Calculations on Mo₆Fe₁₁C₅ in C2/m, #12 with DFT-r2SCAN (remark: metallic, and in good metals electrons carry most of the heat) yield a ratio of bulk to shear moduli (K/G) of 2.24, a P-wave velocity V_P of 6.31 km/s, a transverse sound velocity of 3.33 km/s, a Debye velocity of 3.73 km/s, a Θ_D of 496 K and a κ_min of 1.4 W/(m·K).
Calculations on Sc₂TiRu₂ in Cmmm, #65 with DFT-r2SCAN (remark: elastically unstable) yield a single-crystal elastic constant C11 of 269 GPa, a single-crystal elastic constant C12 of 49.3 GPa, a single-crystal elastic constant C13 of 25.9 GPa, a single-crystal elastic constant C22 of 127 GPa, a single-crystal elastic constant C23 of 21.7 GPa and a single-crystal elastic constant C33 of 272 GPa.
With r2SCAN+rVV10, we obtain for C₁₆H₆CoN₁₀ in P2₁/c, #14 a single-crystal elastic constant C44 of 7.3 GPa, a single-crystal elastic constant C55 of 13.0 GPa, a single-crystal elastic constant C66 of 7.5 GPa, a single-crystal elastic constant C15 of -6.5 GPa, a single-crystal elastic constant C25 of -7.9 GPa and a single-crystal elastic constant C35 of -13.2 GPa.
With DFT-r2SCAN, we obtain for BaZn₂ in C2/c, #15 a K_0 of 31 GPa.
With DFT-r2SCAN, we obtain for CeHg₂ in P6/mmm, #191 a density ρ of 12 g cm⁻³.
Calculations on AgBiMoO₅ in C2/c, #15 with DFT-r2SCAN yield an electric field gradient V_zz at Ag of -14.7 ×10²¹ V/m², a η_Q(Ag) of 0.34, an electric field gradient V_zz at Bi of -70.0 ×10²¹ V/m², a η_Q(Bi) of 0.12, an absolute value of eQV_zz/h at the bismuth nucleus of 714 MHz and a highest zero-field quadrupole resonance frequency of the Bi nuclei of 119 MHz.
Calculations on h-lithium manganese borate with r2SCAN+U shifted to the HSE06 gap yield a n_o(589 nm) of 1.74 and a n (E ∥ c, λ = 589 nm) of 1.71.
Calculations on CsBaCoF₆ in Imma, #74 with r2SCAN+U yield a largest magnetic moment from the spin density integrated over an atomic sphere of 3.13 μ_B, an average spin splitting within 1 eV below the valence band maximum of 0.015 eV, a splitting between spin-up and spin-down bands averaged over the bottom 1 eV of empty states of 0.007 eV and an energy of the most stable non-altermagnetic spin configuration with respect to the most stable altermagnetic one of 0.5 meV per magnetic atom.
With DFT-r2SCAN, we obtain for LaCu₂As₂O₄Se₂ in C2/m, #12 a formation energy from the elements of -1.42 eV per atom.
Calculations on C₁₄H₁₀Br₂N₂ in P2₁/c, #14 with r2SCAN+rVV10 yield an electron m* (∥ a) of 1.1 m_e and an effective mass of electrons along the crystallographic b axis of 4.0 m_e.
Calculations on NiSiF6 in R-3 with GW (G0W0@r2SCAN) yield a calculated band gap E_g of 8.88 eV.
Calculations on CePmS₃ in Pnma, #62 with DFT-r2SCAN yield a volume per atom of 23.9 Å^3/atom.
Calculations on Sc₃CuSi₃ in C2/m, #12 with DFT-r2SCAN yield a ħω_p of 2.06 eV, an rms band velocity at the Fermi level of 2.63 ×10⁵ m/s, a figure of merit ρ_0λ of 34.5 ×10⁻¹⁶ Ω m², a min. plasma freq. of 1.63 eV, a Drude plasma energy (maximum over directions) of 2.58 eV and a ρλ along the most favorable axis of 21.8 ×10⁻¹⁶ Ω m².
Calculations on LiYCuIn in F-43m with DFT-r2SCAN yield a 4d-projected local density of states at the Fermi level per eV per yttrium atom of 0.43, a 3d-projected local density of states at the Fermi level per eV per copper atom of 0.038, a 5s-projected local density of states at the Fermi level per eV per indium atom of 0.002 and a 5p-projected local density of states at the Fermi level per eV per indium atom of 0.094.
With DFT-r2SCAN, we obtain for Pd₅BiTe in P4/mmm, #123 an elastic shear modulus of 19.2 GPa, an elastic modulus (E) of 54.9 GPa, a Poisson's ratio of 0.43, a density ρ of 11.2 g cm⁻³, a bulk modulus (K) of 125 GPa and a universal anisotropy index A^U of 3.3.
With DFT-r2SCAN, we obtain for La₈IrIn₂ in C2/m, #12 a bare conduction-electron plasma energy E_p of 2.30 eV, a smallest eigenvalue of the unscreened plasma frequency tensor of 1.84 eV, a lowest plasmon energy of 11.21 eV, a LSPR quality factor −ε′/ε″ (λ = 633 nm) of 0.20, a solar-weighted absorptance of an optically thick sample of 38 % and a light transmittance τ_v of a 10 nm layer of 20 %.
With r2SCAN+rVV10, we obtain for Rb₂TlS₂ in Cmc2₁, #36 a minimum Tl–S interatomic distance of 2.74 Å and a minimum Rb–S interatomic distance of 3.18 Å.
With DFT-r2SCAN, we obtain for Sc₂InN in R3̄m, #166 a reflectance (λ = 450 nm) of 43 %, a reflectance (λ = 550 nm) of 46 %, a reflectance (λ = 633 nm) of 48 % and a reflectance (λ = 650 nm) of 49 %.
Calculations on CsTlPb₂Cl₆ in Amm2, #38 with r2SCAN+rVV10 yield an effective hole mass along the crystallographic c axis of 0.33 m_e, a hole effective mass along [100] of 0.34 m_e and a hole effective mass along [010] of 0.46 m_e.
Calculations on Nb₃IBr₇ in P3m1, #156 with r2SCAN+rVV10 yield a volume per atom of 27.7 Å^3/atom.
Calculations on Sc2InSi in Amm2 with DFT-r2SCAN yield a bare conduction-electron plasma energy E_p of 3.55 eV, a smallest eigenvalue of the unscreened plasma frequency tensor of 2.38 eV, a lowest plasmon energy of 13.96 eV, a solar-weighted absorptance of an optically thick sample of 51 %, a light transmittance τ_v of a 10 nm layer of 28 % and a width of the energy range where the principal components of Re ε differ in sign of 0.00 eV.
Calculations on Y₆Ru₂Ga in Immm, #71 with DFT-r2SCAN yield a d_NN(Ru–Ru) of 2.55 Å, a minimum Y–Ru interatomic distance of 2.73 Å, a minimum Ru–Ga interatomic distance of 3.09 Å and a minimum Y–Ga interatomic distance of 3.11 Å.
With DFT-r2SCAN, we obtain for NiAu₆Zn₃ in P2₁/m, #11 a 3d-projected local density of states at the Fermi level per eV per nickel atom of 1.10, a 5d-projected local density of states at the Fermi level per eV per gold atom of 0.077 and a 3d-projected local density of states at the Fermi level per eV per zinc atom of 0.005.
With DFT-r2SCAN, we obtain for Ti6PtC4 in Cmcm a density of electronic states at ε_F of 0.33 per eV per atom.